Simulation summary

Formula & System & Functional & Remark & Result \\
\hline
α-cristobalite SiO$_{2}$(101) with OSiMe3 and OH coverages of 2.4 and 2.4 nm⁻² & C atom (bonded to 3 H and Al; one of 2 alike) of intact adsorbed AlMe2(OiPr), surface coverage 0.61 nm⁻² & r²SCAN ΔSCF on r²SCAN+rVV10 geometries & its lab check passed, but had no case like this; one of several forms of this termination & C 1s core ionization energy (relative to the vacuum level of the surface with no adsorbate, calibrated using one experimental peak) 287.49 eV \\
Mo(110), with half a layer of O in threefold hollows (2×1) & C atom (bonded to 3 F and C; one of 2 alike) of intact adsorbed hexafluoroacetylacetone (enol), coverage 0.89 per nm² & RPBE ΔSCF on r²SCAN+rVV10 geometries & its lab check passed, but had no case like this; at best metastable, as a reacted form is lower & BE(C 1s) relative to the Fermi edge with single-line experimental calibration 291.43 eV \\
bare Ru(0001) surface & C atom (in C4CrO4; bonded to O and Cr, and to Ru of the surface) of reacted Cr(CO)6 (split into C4CrO4 (on Ru) and 2 × CO (on Ru)), surface coverage 0.99 nm⁻² & RPBE ΔSCF on r²SCAN+rVV10 geometries & its lab check passed, but had no case like this; other products may be lower & BE(C 1s) relative to the Fermi edge with single-line experimental calibration 284.99 eV \\
O-covered Ir(111) (0.25 ML, fcc sites, 2×2) & C atom (in C2H5; bonded to 2 H and C, and to Ir of the surface) of reacted GaEt3 (split into C2H5Ga (on Ir and O), C2H5 (on O) and C2H5 (on Ir)), surface coverage 0.98 nm⁻² & PBEsol ΔSCF on r²SCAN+rVV10 geometries & its lab check passed, but had no case like this; other products may be lower & BE(C 1s) relative to the Fermi edge with single-line experimental calibration 282.87 eV \\
bare monoclinic HfO2(-111) & C atom (in C5HF6O2; bonded to H and 2 C) of reacted hexafluoroacetylacetone (enol) (split into C5HF6O2 (on Hf) and H (on O)), coverage 0.76 per nm² & HSE06 ΔSCF on r²SCAN+rVV10 geometries & its lab check passed, but had no case like this; other products may be lower & C 1s core ionization energy (relative to the vacuum level of the surface with no adsorbate, calibrated using one experimental peak) 290.36 eV \\
adsorbate-free Si(100) with buckled Si-Si dimers in a p(2×2) arrangement & C atom (bonded to 3 H and O) of intact adsorbed MeOH, surface coverage 0.85 nm⁻² & PBEsol ΔSCF on r²SCAN+rVV10 geometries & less sure, as electrons probably drifted into a level that the hole pulls down & C 1s core ionization energy (relative to the vacuum level of the surface with no adsorbate, calibrated using one experimental peak) 292.08 eV \\